At the r²SCAN level, an O atom (bonded to 1 In, 1 Ga and 2 Zn; 3.12 Å from the defect) at an O vacancy (charge +2; the missing O was bonded to 1 In and 2 Zn; nearest metals Zn at 2.0 Å, In at 2.2 Å, Zn at 2.4 Å, Ga at 2.7 Å and Ga at 2.7 Å) in amorphous InGaZnO4 (remark: not checked against measurements; a learned potential made the glass; without the cell's charged background, about 0.2 eV higher per unit of positive charge; with the core hole its sign may differ) shows an initial-state O 1s binding-energy shift (relative to its element's mean in the defect-free film) of 0.76 eV and an initial-state O 1s binding-energy shift (relative to the same atom without the defect) of 0.22 eV.
According to r²SCAN, a Ga atom (bonded to 5 O; 3.45 Å from the defect) at interstitial H (charge -1; as H on metal; nearest metals Ga at 1.5 Å, Ga at 2.6 Å, Ga at 2.7 Å, In at 2.8 Å and Ga at 3.1 Å) in amorphous InGaO_x (In/Ga = 1/5) (remark: such values missed their lab check; a learned potential made the glass; usually not the lowest form at this charge; includes a lasting rearrangement of the glass; the sign means little, as η is near 1) has a quadrupole coupling C_Q of ⁷¹Ga of 16.6 MHz and a field-gradient asymmetry η of 0.91.
At the rev-vdW-DF2 level, an ordered monolayer of the amine C10H6F17N (R-NH2 → RNH2*, R = 1H,1H,2H,2H-perfluorodecyl) on bare rutile GeO2(110) (2.8 molecules per nm², 1 per cell) (remark: sensitive to the slab's thickness) shows a number of gauche bonds in the tails of 0 per cell, a mean number of bonds to the surface of 1 per molecule and a bond length from the molecule's N to the surface's Ge of 2.09 Å.
According to harmonic transition-state theory on RPBE//rev-vdW-DF2, the reaction NiCp(NO)* → Ni(NO)* + (Cp)* on Ni/Si-terminated NiSi(111) precovered with 2.6 H per nm² (cell cross-section 1.16 nm^2) (remark: DFT didn't follow the whole path; may be too fast, as any rise to the separated fragments isn't counted) has a log10 of the forward rate constant in s⁻¹ (200 °C) of 3.2, a log10 of the forward rate constant in s⁻¹ (300 °C) of 4.9, a log10 of the forward rate constant in s⁻¹ (400 °C) of 6.1 and a log10 of the reaction probability per collision from the gas (300 °C, if the layer doesn't block it) of -8.9.
According to r2SCAN+rVV10, the 8-formula-unit SrTiO3 perovskite supercell with 3 Sn substituted for Ti (SG P1, 1 SQS cell, unstressed, pc axes a ≤ b ≤ c) (remark: this method missed its lab check; functionals disagree on how polar it is; the cell is polar, so this may be a frozen ferroelectric's response; omits the quantum motion that keeps real SrTiO3 non-polar) has a soft-mode share of the ionic permittivity along c of 0.15.
At the HSE06 level, a pair made of Mg replacing Hf and Mg replacing Hf (Mg_Hf–Mg_Hf) in ferroelectric orthorhombic HfO2 (charge -1, spin 1/2, about C1 symmetry, nucleus: O with 3 Hf at 2.12 to 2.21 Å and 1 Mg at 2.16 Å, 2.99 Å from the atom with the most spin) (remark: this charge is never the stable one; the electron may be partly the host's own) shows a net p spin on the atom (in its PAW sphere) of 0.017 electrons.
According to r2SCAN ΔSCF on r2SCAN+rVV10 geometries, a C atom (in a molecule with no bond to the surface; bonded to 3 H and C; one of 2 alike) of intact adsorbed 3-hexyne on hydroxylated (0001) surface of α-Al2O3 with a bridging OH density of 15.3 nm⁻² (adsorbed at a surface density of 0.73 × 10¹⁴ per cm²) has a core-level C 1s binding energy (from the vacuum level of the adsorbate-free surface, calibrated to one measured line) of 289.63 eV.
According to optB88-vdW//rev-vdW-DF2, the reaction MoF5* + H* → MoF4* + HF* on Mo(110) precovered with 10.7 H per nm² (1.12 nm² cell) (remark: the same calculation in rev-vdW-DF2 missed its lab check on clean surfaces' barriers; an adsorbed state may be short-lived; only an estimate, as no saddle converged) has an activation barrier from the separately adsorbed reactants of 1.75 eV.
At the HSE06 on r2SCAN geometries level, an O atom (bonded to 2 In and 1 Ga; 3.13 Å from the defect) at interstitial H (charge -1; as H on metal; nearest metals In at 1.7 Å, In at 2.1 Å, In at 2.9 Å, Ga at 3.0 Å and In at 3.6 Å) in amorphous InGaO_x (In/Ga = 3/1) (remark: such values missed their lab check; a learned potential made the glass; usually not the lowest form at this charge; includes a lasting rearrangement of the glass) shows a quadrupole coupling C_Q of ¹⁷O of 3.80 MHz.
According to DD-PBE0 on HSE06 geometries, Ru replacing Si (Ru_Si) in 4H-SiC (4H polytype, charge -1, spin 1/2, on the hexagonal site of Si, about Cs symmetry, nucleus: Ru with 4 C at 2.00 to 2.07 Å, part of the defect and with the most spin) (remark: not checked against measurements) has a quadrupole coupling eQVzz/h of ¹⁰¹Ru of -223 MHz.
At the CCSD(T)//ωB97X-D3(BJ) level, dissociative electron attachment to gas-phase TaF5(NH3) yielding F⁻ and TaF4(NH3) (remark: not checked against measurements) shows a thermochemical threshold energy at 0 K of 3.02 eV.
According to RPBE on r2SCAN geometries, Rh replacing Ta (Rh_Ta) in Ta2C (P-3m1) (remark: not checked against measurements) has a solution energy (against bulk Rh and bulk Ta) of 1.81 eV.
According to r²SCAN, Be on Al's site next to a vacancy of N in wurtzite AlN (P63mc) (charge 0, Cs symmetry) has a mean distance from Be to 3 N neighbours (for the defect's Be) of 1.717 Å and a net spin moment of 0 μB.
According to r2SCAN on HSE06 geometries, a pair made of a B monovacancy and C replacing N (V_B–C_N) in BN (F-43m) (charge -1, spin 1/2, about Cs symmetry, nucleus: N with 4 B at 1.56 to 1.59 Å, 2.48 Å from the atom with the most spin, mean of 2 alike) (remark: in a test radical the isotropic part was over 25% off the all-electron value) has an isotropic ¹⁴N hyperfine coupling a of 6.27 MHz and an axial ¹⁴N hyperfine coupling b (A∥ = a + 2b) of 2.11 MHz.
At the r2SCAN ΔSCF level, a pair made of a substitutional Sn impurity and a substitutional N impurity (Sn_C–N_C) in C (Fd-3m) (charge -1, atom: N with 2 C at 1.35 Å and 1 Sn at 1.84 Å, part of the defect) (remark: such values missed their lab check; one k-point can split like atoms by about 0.3 eV) shows a core-level N 1s binding-energy shift (relative to N on C's site at charge +1) of -7.19 eV, an initial-state part of the N 1s shift (relative to N on C's site at charge +1) of -7.72 eV and a final-state (screening) part of the N 1s shift (relative to N on C's site at charge +1) of 0.53 eV.
At the rev-vdW-DF2//r2SCAN+rVV10 level, SiH3(NMe2) adsorbed on bare monoclinic ZrO2(001) (not dissociated, surface concentration 0.93E14 cm-2) (remark: not checked against measurements; the surface is metastable, as it has a lower form; at best metastable, as a reacted form is lower in r2SCAN+rVV10) shows an adsorption energy (negative if bound) of -1.64 eV.
At the HSE06 ΔSCF on r2SCAN+rVV10 geometries level, an N atom (in C8H24N4Ta; bonded to 2 C and Ta; N-C 1.45 Å, N-Ta 1.95 Å) of the adsorbed product of the step Ge-H* + Ta(NMe2)5 → Ge-Ta(NMe2)4* + HNMe2 on Ge(100)-(2×1), with one H on each dimer atom (coverage 0.78 per nm²) (remark: not checked against measurements; the product may have lower forms; less sure, as electrons probably drifted into a level that the hole pulls down) shows a core-level N 1s binding-energy shift (relative to N bonded to 2 C and Ta in gaseous Ta(NMe2)5, a mean over 5 such atoms) of 0.72 eV.
According to r²SCAN, an O atom (bonded to 1 In and 3 Zn; to 1 In and 4 Zn without the defect; 2.29 Å from the defect) at an O vacancy (charge +2; the missing O was bonded to 4 Zn; nearest metals Zn at 1.9 Å, Zn at 1.9 Å, Zn at 2.1 Å, Zn at 2.3 Å and Zn at 3.4 Å) in amorphous InZnO_x (In/Zn = 1/5) (remark: not checked against measurements; a learned potential made the glass; includes a lasting rearrangement of the glass; without the cell's charged background, about 0.2 eV higher per unit of positive charge; with the core hole its sign may differ) has an initial-state O 1s binding-energy shift (relative to its element's mean in the defect-free film) of -0.44 eV and an initial-state O 1s binding-energy shift (relative to the same atom without the defect) of 0.24 eV.
According to r2SCAN-D4/SMD//B3LYP-D4, the aqueous-phase reaction of H2O with GeH2(GeH3)-GeH3 (Ge cluster model) that breaks the Ge-Ge bond (pure water, 2 explicit water molecules added, direct reaction, no adduct formed) (remark: this method missed its lab check; ωB97M-V's barriers for Ge and SiGe are far above those from measured etch rates) has a Gibbs energy barrier at 25 °C (largest rise from the reactants or any minimum reached first) of 168.1 kJ/mol and a log10 of the Eyring rate per bond in s⁻¹ (25 °C, in pure water) of -16.7.
According to LAK on r2SCAN geometries, an In atom (bonded to 5 O at 2.07 to 2.20 Å) (the higher in coupling of 2 such) in amorphous In2O3 (defect-free quenched configuration #6) (remark: such values missed their lab check, which had only other elements; a learned potential made the glass) has a quadrupole coupling C_Q of ¹¹⁵In of -173 MHz.
According to optB88-vdW//rev-vdW-DF2, the surface reaction CH4* → CH3* + H* over θ-CuAl2(101) (Al/Cu termination) (remark: the same calculation in rev-vdW-DF2 missed its lab check) has an activation barrier from the adsorbed reactant of 1.69 eV and an energy of the transition state relative to the gas-phase reactant of 1.54 eV.
According to HSE06 on r2SCAN geometries, an In atom (with a share of the trapped electrons; neighbours O at 2.16, 2.17, 2.22 and 2.34 Å; nearest metal Zn at 2.80 Å; 1.85 Å from the defect) at an O vacancy holding one H (charge -1; as H on metal; the missing O was bonded to 2 In and 2 Zn; nearest metals In at 1.9 Å, Zn at 2.1 Å, Zn at 2.1 Å, In at 2.2 Å and Zn at 3.5 Å) in amorphous In-Zn oxide (In:Zn = 1:2) (remark: such values missed their lab check, which had only other elements; a learned potential made the glass; it may ionize in a larger cell; metals trap two of the electrons, and in HSE06 such forms are almost never as stable as charge +1) has a quadrupole coupling C_Q of ¹¹⁵In of 193 MHz and a field-gradient asymmetry η of 0.64.
At the r²SCAN level, GaAlAs2 (P-4m2) with a substitutional C concentration of 6.8×10²⁰/cm³ (3.12% of As lattice sites) (chemically ordered alloy, periodic neutral impurities, r2SCAN lattice of the undoped host, spin-orbit coupling neglected) (remark: the same calculation in HSE06 missed its lab check) shows an optical effective mass along c (undoped host with as many holes in rigid bands) of 0.482 m_e and an optical effective mass perpendicular to c (undoped host with as many holes in rigid bands) of 0.485 m_e.
At the PBE0-D3(BJ)//ωB97X-D3(BJ) level, the gas-phase dissociative electron attachment e⁻ + YCl2(NEt2) → YCl2 + NEt2⁻ (remark: not checked against measurements) shows a thermochemical threshold energy at 0 K of 3.09 eV.